FeCu₈ intermetallic (space group I4/mmm), (100) face, 7.6 Å thin film
functional: EAM (force field)
remark: not the ground state
surface energy: 1.69 J m⁻²

Ba₂Pt₃PdZn₄ intermetallic (space group P4̄m2), neutral vacant zinc site (site 2 of 3), 30-atom cell, μ_i = μ_i(pure element)
functional: SevenNet-l3i5 (machine-learned potential)
defect formation energy: 1.18 eV

barium cobalt silicide (BaCo₂Si₂) (space group I4/mmm), nickel-for-silicon substitution, sublattice concentration 1/10
functional: DFT (PBEsol)
remark: doubtful: this method may have relaxed the cell to another structure than the given one
ΔE_sub: 2.70 eV

BaCdSbF (space group P4/nmm), silicon-for-antimony substitution, 12.5% Si doping
functional: DFT (r2SCAN)
remark: doubtful
total spin moment per cell: 0.333 μB
maximum spin magnetic moment on a single atom: 0.033 μB

BaNiSnGe2 (space group Fmm2)
functional: DFT (PBEsol)
D(E) averaged from about 0.4 eV below to about 0.4 eV above E_F: 0.402 states/eV per atom

zinc molybdenum oxide (ZnMoO₄) (space group P2/c), germanium-for-molybdenum substitution, sublattice concentration 1/4
functional: DFT (r2SCAN)
calculated E_LUMO − E_HOMO: 0.743 eV

KHBr₂ (space group I4/mcm)
functional: DFT-LDA
average electron effective mass: 0.34 m_e

Pb₃Hg₃SeTe₂S₃ (space group Cm)
functional: PET-OMAD-S (machine-learned potential)
volume per atom: 29.6 A^3/atom

GeS (space group P2₁/m), lead-for-germanium substitution, 6.25% Pb doping
functional: r2SCAN+rVV10
lattice parameter a: 4.342 Å
b: 3.669 Å
unit-cell edge length c: 5.670 Å
volumetric strain based on volume per atom: 2.378 %

chromium nitride (Cr₃N) (space group P312)
functional: DFT (PBEsol)
D(E) averaged from about 0.4 eV below to about 0.4 eV above E_F: 0.992 states/eV per atom

NiAs-type TiS, magnesium-for-titanium substitution, sublattice concentration 1/18
functional: r2SCAN+SOC
ΔE_sub: 0.94 eV

Ti₃CuZn₂ intermetallic (space group P4/mmm), neutral vacant titanium site (next to 4 Cu, 4 Ti and 4 Zn), 24-atom cell, μ_i = μ_i(pure element)
functional: hybrid DFT (HSE06)
remark: doubtful: it includes the strain energy of another functional's geometry
defect formation energy: 1.98 eV

NdBi2O4I (space group P4/mmm)
functional: DFT (r2SCAN)
calculated band gap: 0.83 eV

cadmium mercury zinc telluride (CdHg₂Zn₃Te₆) (space group Cm), neutral vacant zinc site (site 2 of 3), 36-atom cell, μ_i = μ_i(pure element)
functional: DFT-LDA
remark: doubtful: it includes the strain energy of another functional's geometry
defect formation energy: 2.23 eV

YInAl2N4 (space group I-4), neutral In vacancy, 40-atom cell
functional: sX-LDA
calculated E_LUMO − E_HOMO: 0.476 eV
total spin moment per cell: 3 μB
maximum spin magnetic moment on a single atom: 0.551 μB

MgY₂ intermetallic (space group Cmcm)
functional: DFT (PBEsol)
volume per atom: 28.1 A^3/atom

InPd4Sb3 (space group Imm2), (010) surface, 5.6 Å film
functional: MS-B86bl
WF: 4.58 eV

potassium manganese sulfide (K₂Mn₃S₄) (space group P2/c), neutral potassium interstitial, supercell size: 36 atoms
functional: hybrid DFT (HSE06)
remark: not the ground state
calculated largest energy gap near the Fermi level: 2.086 eV
total spin moment per cell: 59 μB
maximum spin magnetic moment on a single atom: 4.450 μB

SrPtGa₆ intermetallic (space group P4/mmm), neutral antisite gallium on the platinum sublattice, 32-atom cell, μ_i = μ_i(pure element)
functional: PET-OMAD-S (machine-learned potential)
defect formation energy: 1.99 eV

Sc14HfTi (space group Amm2), neutral Ti interstitial, 32-atom cell, from the pure elements
functional: DFT (r2SCAN)
defect formation energy: 0.95 eV

Li₄OBr₂(100) slab (space group I4/mmm), 7.8 Å thin film
functional: WC
calculated min. direct gap: 4.089 eV

ordered AlP₀.₂As₀.₄Sb₀.₄ (space group R3m), neutral copper in an interstitial position, supercell size: 40 atoms
functional: hybrid DFT (HSE06)
calculated E_LUMO − E_HOMO: 0.000 eV

Hf3RhCo2Al3 (space group P-62m), (10-10) surface, 11.9 Å film
functional: r2SCAN+rVV10
D(E) averaged from about 0.2 eV below to about 0.2 eV above E_F: 0.680 states/eV per atom

thallium indium fluoride (TlInF₃) (space group C2/m), (010) face, 8.7 Å thin film
functional: DFT (r2SCAN)
surface energy: 0.32 J m⁻²

pseudobrookite-type Al₂TiO₅, ruthenium-for-aluminum substitution, sublattice concentration 1/12
functional: DFT (r2SCAN)
remark: doubtful: the cell isn't fully relaxed
total spin moment per cell: 1 μB
maximum spin magnetic moment on a single atom: 0.669 μB

Ni3AgAl4 (space group R3m), (11-20) surface, 5.4 Å film
functional: DFT (PBEsol)
D(E) averaged from about 0.2 eV below to about 0.2 eV above E_F: 1.040 states/eV per atom
near-E_F spin polarization: -50.89 %
maximum spin magnetic moment on a single atom: 0.740 μB

hafnium zirconium niobium nitride (HfZr₂NbN₄) (space group P4/mmm), sodium-for-zirconium substitution, sublattice concentration 1/8
functional: DFT (r2SCAN)
lattice parameter a: 3.199 Å
unit-cell edge length c: 9.058 Å
average distance from the dopant site to its 6 nearest neighbors: 2.299 Å
volumetric strain based on volume per atom: -0.388 %

Sr₂SbAsO₆ (space group C2/m)
functional: HSE12s
remark: doubtful
hole effective mass m_h* harmonically averaged over directions: 0.660 m_e

Ti₃NbGe₅Si₃ (space group P2), neutral vacant silicon site (next to 5 Ge, 1 Nb, 4 Si and 4 Ti), 36-atom cell, μ_i = μ_i(pure element)
functional: WC
remark: doubtful: it includes the strain energy of another functional's geometry
defect formation energy: 2.27 eV

ordered ScTa₀.₅Nb₀.₅O₄ (space group C2), nitrogen-for-oxygen substitution (site 4 of 4), sublattice concentration 1/32
functional: hybrid DFT (HSE06)
ΔE_sub: 5.48 eV

cadmium zinc telluride (CdZn₅Te₆) (space group R3), neutral vacant tellurium site (site 3 of 4), 24-atom cell, μ_i = μ_i(pure element)
functional: r2SCAN-L
remark: doubtful: it includes the strain energy of another functional's geometry
defect formation energy: 3.10 eV

BaY2O4 (space group Fd-3m), neutral Y interstitial, 28-atom cell, from the pure elements
functional: SevenNet-l3i5 (machine-learned potential)
remark: doubtful: the cell, or its vacuum, may be too small for this result
defect formation energy: 3.11 eV